Computed values

According to PBE+D3(BJ), an ultrathin sheet of HfPtSSe3 (Pm, #6) (layer number N = 1) has a formation energy per atom of -0.72 eV/atom.
According to PET-MAD-S 1.6+D3(BJ) (machine-learned potential), Al6P4SbAs (Cm) has a formation energy per atom of -0.58 eV/atom.
According to PET-OMAD-S (machine-learned potential), ZrSiS (P4/nmm) has a formation energy per atom of -1.35 eV/atom.
According to WC, La2YNbO7 (Ama2, #40) (remark: doubtful: it includes the strain energy of another functional's geometry) has a formation energy per atom of -3.45 eV/atom.
At the revPBE level, CdAuP3 (C2/m) (remark: doubtful: it includes the strain energy of another functional's geometry) shows a formation energy per atom of -0.02 eV/atom.
At the r²SCAN+rVV10 level, an ultrathin sheet of InTe (P63/mmc, #194) (layer number N = 1) shows a formation energy per atom of -0.38 eV/atom.
According to PBE+D3(BJ), W2ZrMoTe8 (Pm) has a formation energy per atom of -0.25 eV/atom.
According to PBEsol, ordered MoTa0.5Nb0.5O4 (Cmm2, #35) (remark: doubtful: it includes the strain energy of another functional's geometry) has a formation energy per atom of -2.32 eV/atom.
At the r2SCAN level, Hf8C5 (R-3m) shows a formation energy per atom of -0.94 eV/atom.
At the PBEsol level, alpha-V2O5 shows a formation energy per atom of -2.25 eV/atom. Experimentally, it has a formation enthalpy of -370.6 kcal/mol (298.15 K).
According to PBEsol, Lu2Pt2BiSb (R3m, #160) has a formation energy per atom of -1.12 eV/atom.
At the SevenNet-l3i5 (machine-learned potential) level, LiNbS3 (R3c) shows a formation energy per atom of -0.91 eV/atom.
According to PET-OMAD-S (machine-learned potential), Li2Ga2SeS3 (Cm) has a formation energy per atom of -0.86 eV/atom.
At the r2SCAN level, ordered PdSi0.5Ge0.5 (P21, #4) (remark: doubtful: it includes the strain energy of another functional's geometry) shows a formation energy per atom of -0.30 eV/atom.
According to PBE+D3(BJ), NbSeSBr2 (C2/m, #12) has a formation energy per atom of -0.96 eV/atom.
At the r2SCAN level, ordered CdS0.2Se0.8 (Imm2, #44) shows a formation energy per atom of -0.77 eV/atom.
According to PBEsol, ZnCd3Te4 (P-43m) has a formation energy per atom of -0.25 eV/atom.
According to PET-MAD-S 1.6 (machine-learned potential), TaNbN (P31m, #157) has a formation energy per atom of -1.05 eV/atom.
According to PBEsol, Ti2TaNbO8 (C222) (remark: doubtful: it includes the strain energy of another functional's geometry) has a formation energy per atom of -3.03 eV/atom.
According to MACE-MPA-0 (machine-learned potential), an ultrathin sheet of ZrTe2 (P-3m1, #164) (layer number N = 1) (remark: doubtful: it includes the strain energy of another functional's geometry) has a formation energy per atom of -0.89 eV/atom.
According to PW91, ordered SnS1.5Se0.5 (Imm2, #44) (remark: doubtful: it includes the strain energy of another functional's geometry) has a formation energy per atom of -0.38 eV/atom.
At the PBE level, Ba2SnO4 (Pbam, #55) shows a formation energy per atom of -2.26 eV/atom.
At the PBE+D3(BJ) level, wurtzite AlN (P63mc, #186) (remark: doubtful: it includes the strain energy of another functional's geometry) shows a formation energy per atom of -1.43 eV/atom. When it is measured, the formation enthalpy is -318.6 kJ/mol (298 K).
At the PET-MAD-S 1.6 (machine-learned potential) level, ordered Ta0.5Nb0.5N (P3m1, #156) shows a formation energy per atom of -1.30 eV/atom.
At the r2SCAN level, Pb3Zr2TiO9 (P3m1, #156) (remark: doubtful: it includes the strain energy of another functional's geometry) shows a formation energy per atom of -2.69 eV/atom.
At the PET-OMat-S (machine-learned potential) level, ordered Al0.25In0.75N (P63mc, #186) shows a formation energy per atom of -0.32 eV/atom.
According to vdW-DF2, TiS2 (P-3m1, #164) (remark: doubtful: it includes the strain energy of another functional's geometry) has a formation energy per atom of -1.44 eV/atom. As measured, TiS2 (P-3m1) has a formation enthalpy of -1.4064 eV/atom (298 K).
At the optB88-vdW level, Ag2CoSn (P4/nmm, #129) (remark: doubtful: it includes the strain energy of another functional's geometry) shows a formation energy per atom of 0.12 eV/atom.
At the PET-MAD-S 1.6 (machine-learned potential) level, ordered In0.8Al0.2As0.4Sb0.6 (Cm, #8) shows a formation energy per atom of -0.30 eV/atom.
According to SevenNet-0+D3(BJ) (machine-learned potential), Hf2ZrSnTi4O16 (C2, #5) (remark: doubtful: it relaxed to a cell whose proportions differ from the given one's by over 8%) has a formation energy per atom of -3.10 eV/atom.
At the PET-OMat-S (machine-learned potential) level, PdNi2 (P-3m1, #164) shows a formation energy per atom of 0.06 eV/atom.
At the PBE level, LaLu5ScAlO12 (Cm, #8) (remark: doubtful: it includes the strain energy of another functional's geometry) shows a formation energy per atom of -3.35 eV/atom.